DFT results

Crystal; Case; Theory; Remark; Result
(10-10) face of AlN with no preadsorbed species; "etch step *AlBr + HBr(g) → *AlBr-Br + H (on 1 N), where Br is shared with Al (HBr splitting its H-Br bond; once the site has reacted with 1 HBr), simulation cell of 0.93 nm²"; HSE06-D3(BJ)//r2SCAN+rVV10; -; "calculated initial thin-slab band gap including surface states 3.73 eV; slab HOMO energy vs. vacuum before the reaction step -6.75 eV; position of the slab's lowest empty level prior to reaction, with the vacuum level set to zero -3.02 eV"
OH-covered a-InGaZnO4 with 6.9 OH sites per nm²; reaction OH* + aniline → NHPh* + H2O (surface group's replacement), in-plane supercell area of 1.16 nm²; r2SCAN+rVV10; "one patch of a glass that a learned potential made; other bonds change too"; calculated energy gap of the reacted thin slab including surface states once any gaseous product has left 1.15 eV
pristine (0001) facet of β-phase Si3N4; etch step SF4(g) → 3 F (each on 1 Si) + SF (on 1 N), with the surface's Si-N parted, and Si-N and Si-N formed (SF4 breaking its S-F bond), simulation cell of 1.50 nm²; HSE06-D3(BJ)//r2SCAN+rVV10; the surface is metastable, as it has a lower form; "calculated initial thin-slab band gap including surface states 3.77 eV; slab HOMO energy vs. vacuum before the reaction step -6.76 eV; position of the slab's lowest empty level prior to reaction, with the vacuum level set to zero -2.99 eV; calculated thin-slab band gap including surface states with the products adsorbed 1.62 eV"
α-cristobalite SiO2(101) with a single-silanol density of 4.9 nm⁻²; "reaction O-SiF3* + H2O → O-SiF2(OH)* + HF (co-reactant's ligand exchange; following O-H* + SiF4 → O-SiF3* + HF; the grafted Si is bonded to one O of the surface), in-plane supercell area of 1.63 nm²"; HSE06-D3(BJ)//r2SCAN+rVV10; -; "calculated band gap of the thin slab before the reaction step (surface states included) 7.75 eV; slab HOMO energy vs. vacuum before reaction -9.20 eV; slab ε_LUMO referenced to the vacuum level (before reaction) -1.45 eV; calculated gap between the highest occupied and lowest unoccupied levels of the thin slab at the transition state (surface states included) 7.83 eV; calculated energy gap of the reacted thin slab including surface states once any gaseous product has left 7.61 eV; vacuum-aligned highest occupied eigenvalue of the slab in the final state without any gas-phase product -9.14 eV"
otherwise clean 2×1-reconstructed Si(001) surface; reaction F* + H* → HF(g) (recombinative desorption) at neighbouring atoms of two dimers in one row (Si-F and Ge-H), in-plane supercell area of 2.36 nm²; HSE06-D3(BJ)//r2SCAN+rVV10; "its k-points omit Γ, so the gap may be too wide; the reference surface relaxed to a lower form"; "calculated band gap of the thin slab before the reaction step (surface states included) 0.94 eV; slab HOMO energy vs. vacuum before reaction -5.48 eV; slab ε_LUMO referenced to the vacuum level (before reaction) -4.53 eV; calculated gap between the highest occupied and lowest unoccupied levels of the thin slab at the transition state (surface states included) 0.84 eV; calculated energy gap of the reacted thin slab including surface states once any gaseous product has left 0.95 eV; vacuum-aligned highest occupied eigenvalue of the slab in the final state without any gas-phase product -5.48 eV"
Si(100)-(2×1), with one Br on each dimer atom; "etch step F2(g) → F (on a further Br) + F (on the site's neighbour Br), with the surface's Si-Br parted (the first reaction of F2 near the Si-Si back bond of (*Si)2SiBr2; once the site has reacted with 1 Br2), 1.18 nm² cell"; HSE06-D3(BJ)//r2SCAN+rVV10; "includes the strain of a crowded layer; its k-points omit Γ, so the gap may be too wide; one ligand starts as a bridge to another atom"; "calculated initial thin-slab band gap including surface states 1.85 eV; slab HOMO energy vs. vacuum before the reaction step -6.13 eV; position of the slab's lowest empty level prior to reaction, with the vacuum level set to zero -4.28 eV; calculated thin-slab band gap including surface states with the products adsorbed 1.98 eV"
clean AlN(0001)-(2×2) surface with Al adatoms; neutral As atom on N's site, in-plane supercell area of 1.00 nm²; r2SCAN+rVV10; "includes a rearrangement of the surface; its k-points omit Γ, so the gap may be too wide"; "calculated HOMO–LUMO gap of the slab, surface states included, As in the second layer 1.15 eV; calculated gap of the thin slab with its surface states (with As in the fourth atomic layer) 1.35 eV"
(2×1)-reconstructed Ge(100) surface with each dimer atom capped by a single F; "etch step (*Ge)GeF3 + F2(g) → *GeF + GeF4(g) (F2 breaking the last Ge-Ge back bond; once the site has reacted with 2 F2), simulation cell of 1.28 nm²"; HSE06-D3(BJ)//r2SCAN+rVV10; "its k-points omit Γ, so the gap may be too wide; may include the relief of strain in an etched pit"; "calculated thin-slab E_gap incl. surface states after reaction and desorption of any volatile product 1.82 eV; vacuum-aligned highest occupied level of the product slab, free of gaseous products -7.64 eV; lowest unoccupied energy level of the slab relative to vacuum after the reaction step and removal of any gaseous product -5.82 eV"
Si2N2O (amorphous, surface groups per nm²: 1.7 NH2, 3.4 OH, 3.4 NH); "etch step (*NH)(*O)Si(OH)2 + H2O(g) + H2O(g) → (*O)Si(OH)3 + *NH2 + H2O(g) (H2O breaking the Si-N back bond, with a second H2O as the proton's relay; once the site has reacted with 1 H2O), scission of the 1.71 Å bond at the Si with starting bonds Si-O 1.62, 1.63, 1.66 Å and Si-N 1.71 Å, in-plane cell area 1.18 nm²"; HSE06-D3(BJ)//r2SCAN+rVV10; "one patch of a glass that a learned potential made; one site of one small amorphous model; the surface is metastable, as it has a lower form"; "calculated initial thin-slab band gap including surface states 5.05 eV; slab HOMO energy vs. vacuum before the reaction step -5.99 eV; position of the slab's lowest empty level prior to reaction, with the vacuum level set to zero -0.94 eV"
clean InP(110); "reaction As(CH3)3(g) → As(CH3)2* + CH3* (dissociative adsorption; As(CH3)2 goes to the P atom and CH3 to the In atom) at two bonded surface atoms (bare In and bare P), 1.47 nm² cell"; HSE06-D3(BJ)//r2SCAN+rVV10; its k-points omit Γ, so the gap may be too wide; "calculated band gap of the thin slab before the reaction step (surface states included) 2.37 eV; slab HOMO energy vs. vacuum before reaction -5.83 eV; slab ε_LUMO referenced to the vacuum level (before reaction) -3.46 eV; calculated gap between the highest occupied and lowest unoccupied levels of the thin slab at the transition state (surface states included) 1.49 eV; calculated band gap of the thin slab with adsorbed products (surface states included) 2.44 eV"
AlN(000-1) covered with H; neutral Sc atom on Al's site, one top atom in four left bare, the rest capped with H, 1.00 nm² cell; HSE06-D3(BJ)//r2SCAN+rVV10; its k-points omit Γ, so the gap may be too wide; "calculated gap between the highest occupied and lowest unoccupied slab levels, with Sc in the sixth atomic layer 3.80 eV; highest occupied level of the slab (with Sc in the sixth atomic layer, relative to vacuum) -4.53 eV; lowest unoccupied level of the slab (with Sc in the sixth atomic layer, relative to vacuum) -0.73 eV"
(10-10) face of GaN with no preadsorbed species; etch step PF3(g) → F (on 1 Ga) + PF2 (on 1 Ga and 1 N), with the surface's Ga-N formed, and Ga-N parted (PF3 breaking its P-F bond), simulation cell of 0.99 nm²; HSE06-D3(BJ)//r2SCAN+rVV10; -; "calculated initial thin-slab band gap including surface states 2.82 eV; slab HOMO energy vs. vacuum before the reaction step -6.32 eV; position of the slab's lowest empty level prior to reaction, with the vacuum level set to zero -3.50 eV; calculated thin-slab band gap including surface states with the products adsorbed 2.96 eV"
rutile GeO2(110) covered by 5.6 terminal F and 5.6 bridging F atoms per nm²; etch step *GeF2 + *O + HF(g) + H2O(g) → *GeF2-F + *O-H + H2O(g) (HF splitting its H-F bond over GeF2 and O, with H2O as the proton's relay), before the step the site Ge has bonds of 1.84, 1.84, 1.86 and 1.86 (to O) and 1.92 and 1.92 Å (to F), 1.07 nm² slab cell; HSE06-D3(BJ)//r2SCAN+rVV10; "other bonds change too; sensitive to the slab's thickness; the saddle covers only part of the step"; calculated gap between the highest occupied and lowest unoccupied levels of the thin slab at the TS, including surface states 4.04 eV
(100) face of MgO with no preadsorbed species; etch step SF4(g) → F (on 1 Mg) + SF3 (on 2 Mg and 1 O), with the surface's Mg-O parted (SF4 breaking its S-F bond), simulation cell of 1.41 nm²; HSE06-D3(BJ)//r2SCAN+rVV10; the saddle covers only a later part of the step; calculated gap between the highest occupied and lowest unoccupied levels of the thin slab at the TS, including surface states 4.65 eV
bare AlN(11-20); neutral Mg atom on Al's site, in-plane supercell area of 1.07 nm²; HSE06-D3(BJ)//r2SCAN+rVV10; "a state is metallic, and so sensitive to the k-mesh; its electronic state is in doubt; its k-points omit Γ, so the gap may be too wide"; "calculated gap of the thin slab with its surface states (with Mg in the third atomic layer) 0.39 eV; highest occupied level of the slab (with Mg in the third atomic layer, relative to vacuum) -6.49 eV; lowest unoccupied level of the slab (with Mg in the third atomic layer, relative to vacuum) -6.09 eV"
hydrogen-covered (11-20) surface of 4H-SiC; neutral O atom on C's site, in-plane supercell area of 1.07 nm²; HSE06-D3(BJ)//r2SCAN+rVV10; "its k-points omit Γ, so the gap may be too wide; the dopant has lost some of that site's bonds"; "calculated gap of the thin slab with its surface states (with O in the third atomic layer) 2.97 eV; highest occupied level of the slab (with O in the third atomic layer, relative to vacuum) -4.68 eV; lowest unoccupied level of the slab (with O in the third atomic layer, relative to vacuum) -1.71 eV"
hydroxylated monoclinic HfO2(-111), with 2.3 terminal OH and 2.3 bridging OH per nm²; "reaction O-H* + O-SiCl3* → (O)2SiCl2* + HCl (later ligand exchange; following O-H* + SiCl4 → O-SiCl3* + HCl; the grafted Si is bonded to two O of the surface), in-plane supercell area of 1.31 nm²"; HSE06-D3(BJ)//r2SCAN+rVV10; other bonds change too; "calculated energy gap of the reacted thin slab including surface states once any gaseous product has left 5.85 eV; vacuum-aligned highest occupied eigenvalue of the slab in the final state without any gas-phase product -7.64 eV; slab LUMO energy relative to vacuum after the reaction step (any gaseous product removed) -1.79 eV"
hydroxylated Al2O3(0001) of the α phase, with 15.3 bridging OH groups per nm²; reaction O-H* + SnCl4 → O-SnCl3* + HCl (first ligand exchange), in-plane supercell area of 1.37 nm²; HSE06-D3(BJ)//r2SCAN+rVV10; -; "calculated band gap of the thin slab before the reaction step (surface states included) 5.65 eV; slab HOMO energy vs. vacuum before reaction -6.32 eV; slab ε_LUMO referenced to the vacuum level (before reaction) -0.67 eV; calculated energy gap of the reacted thin slab including surface states once any gaseous product has left 5.35 eV; vacuum-aligned highest occupied eigenvalue of the slab in the final state without any gas-phase product -7.90 eV; slab LUMO energy relative to vacuum after the reaction step (any gaseous product removed) -2.55 eV"
hydroxylated monoclinic ZrO2(-111) surface bearing 4.5 bridging OH per nm²; reaction O-H* + Sn(NMe2)4 → O-Sn(NMe2)3* + HNMe2 (first ligand exchange), in-plane supercell area of 1.33 nm²; r2SCAN+rVV10; -; "calculated band gap of the thin slab before the reaction step (surface states included) 4.43 eV; calculated gap between the highest occupied and lowest unoccupied levels of the thin slab at the transition state (surface states included) 2.85 eV; calculated energy gap of the reacted thin slab including surface states once any gaseous product has left 3.33 eV"
bare wz-ZnO(10-10) slab; "etch step *ZnF + HF(g) → *ZnF-F + H (on 1 O), where F is shared with Zn (HF splitting its H-F bond; once the site has reacted with 1 HF), simulation cell of 1.34 nm²"; HSE06-D3(BJ)//r2SCAN+rVV10; -; "calculated initial thin-slab band gap including surface states 2.53 eV; slab HOMO energy vs. vacuum before the reaction step -6.99 eV; position of the slab's lowest empty level prior to reaction, with the vacuum level set to zero -4.46 eV; calculated gap between the highest occupied and lowest unoccupied levels of the thin slab at the TS, including surface states 2.55 eV; calculated thin-slab band gap including surface states with the products adsorbed 2.54 eV"
bare InAs(110); etch step CH3Cl(g) → CH3 (on 1 As) + Cl (on 1 In) (CH3Cl breaking its C-Cl bond), 1.57 nm² cell; HSE06-D3(BJ)//r2SCAN+rVV10; its k-points omit Γ, so the gap may be too wide; "calculated initial thin-slab band gap including surface states 1.99 eV; slab HOMO energy vs. vacuum before the reaction step -5.54 eV; position of the slab's lowest empty level prior to reaction, with the vacuum level set to zero -3.55 eV; calculated gap between the highest occupied and lowest unoccupied levels of the thin slab at the TS, including surface states 2.01 eV; calculated thin-slab band gap including surface states with the products adsorbed 1.99 eV"
(110) face of GaP with no preadsorbed species; "etch step *PH2 + *PH → *P + PH3(g) (PH3 forming from PH2 and a neighbouring PH; once the site has reacted with 3 HBr), simulation cell of 1.25 nm²"; HSE06-D3(BJ)//r2SCAN+rVV10; "its k-points omit Γ, so the gap may be too wide; the initial surface may have a lower form"; "calculated initial thin-slab band gap including surface states 2.16 eV; slab HOMO energy vs. vacuum before the reaction step -6.50 eV; position of the slab's lowest empty level prior to reaction, with the vacuum level set to zero -4.35 eV"